r2SCAN on HSE06 geometries predicts that a defect pair of a vacancy on the As sublattice and Zn on the Ga site in gallium arsenide (charge -1, spin 1/2, about Cs symmetry, nucleus: As with 4 Ga at 2.44 to 2.52 Å, 5.96 Å from the atom with the most spin, mean of 2 alike) (remark: this charge is never the stable one; the isotropic part lacks core polarization; in a test radical the isotropic part was over 25% off the all-electron value) has an A_iso(⁷⁵As) of 121 MHz and a ⁷⁵As dipolar hyperfine coupling A_dip (A∥ = A_iso + 2A_dip) of 7.89 MHz.